Calculations on LiRhSn<sub>4</sub> (#140) (DFT-r2SCAN optimised crystal structure) with HSE yield a Sharvin conductance per unit area through the (001) plane of 0.315 ×10¹⁵ S/m², a Sharvin conductance per unit area through the (100) plane of 0.147 ×10¹⁵ S/m², a Sharvin conductance per unit area through the (110) plane of 0.145 ×10¹⁵ S/m², a Sharvin conductance per unit area through the (101) plane of 0.224 ×10¹⁵ S/m² and a Sharvin conductance per unit area through the (111) plane of 0.200 ×10¹⁵ S/m².